Simulation summary

hafnia [Pca2_1], nearest-neighbor Sr_Hf–Ta_Hf pair, charge 0, spin 1/2, about C1 symmetry, nucleus: Sr with 8 O at 2.31 to 3.05 Å, part of the defect, 2.32 Å from the atom with the most spin
functional: HSE06
remark: this charge is never the stable one; the electron may be partly the host's own; the sign means little, as η is near 1
quadrupole coupling eQVzz/h of ⁸⁷Sr: -40.9 MHz
field-gradient asymmetry η: 0.97

HZO [Pc], nearest-neighbor Sr_Hf–V_O pair, polar orthorhombic phase, Hf and Zr in alternate (001) planes, charge +1, spin 1/2, on the O site with 2 Hf and 1 Zr at a mean 2.11 Å, about C1 symmetry, nucleus: Sr with 7 O at 2.30 to 2.72 Å, part of the defect, 2.65 Å from the atom with the most spin
functional: DD-PBE0 on HSE06 geometries
remark: this charge is never the stable one
quadrupole coupling eQVzz/h of ⁸⁷Sr: -120 MHz
net spin on the atom (in its Voronoi cell): 0.007 electrons

wurtzite aluminum nitride [P6_3mc], Sr_Al, charge 0, spin 1/2, about Cs symmetry, nucleus: Sr with 5 N at 2.28 to 2.95 Å, part of the defect, 2.28 Å from the atom with the most spin
functional: HSE06
quadrupole coupling eQVzz/h of ⁸⁷Sr: 64.5 MHz
field-gradient asymmetry η: 0.30
net spin on the atom (in its Voronoi cell): 0.054 electrons
net p spin on the atom (in its PAW sphere): 0.028 electrons
net d spin on the atom (in its PAW sphere): 0.049 electrons
net f spin on the atom (in its PAW sphere): 0.005 electrons

beta-gallium(III) oxide [C2/m], Sr_Ga, charge 0, spin 1/2, on the Ga site with 6 O at a mean 2.00 Å, about C1 symmetry, nucleus: Sr with 7 O at 2.25 to 2.95 Å, part of the defect, 2.39 Å from the atom with the most spin
functional: r2SCAN on HSE06 geometries
remark: a lower, rearranged state exists
quadrupole coupling eQVzz/h of ⁸⁷Sr: 77.7 MHz
net spin on the atom (in its Voronoi cell): 0.011 electrons